Simulation summary

Crystal, Case, Functional, Remark, Result
bare hexagonal La2O3(0001), "reaction HfCl4 → HfCl3* + Cl* (dissociative adsorption), 1.20 nm² surface cell", r2SCAN+rVV10, the saddle may be that of another motion, transition-state Bader charge of the reacting La atom 2.09 e; transition-state Bader charge of the reacting O atom -1.30 e; transition-state Bader charge of the reacting Hf atom 2.42 e; transition-state Bader charge of the reacting Cl atom -0.77 e
LaF3(0001), "ligand transfer F* + Hacac → acac* + HF, which hands acac to a top La atom (originally bonded to 9 F), 1.33 nm² cell", r2SCAN+rVV10, other bonds change too, transition-state Bader charge of the reacting La atom 2.38 e; transition-state Bader charge of the reacting F atom -0.78 e; transition-state Bader charge of the reacting H atom 0.75 e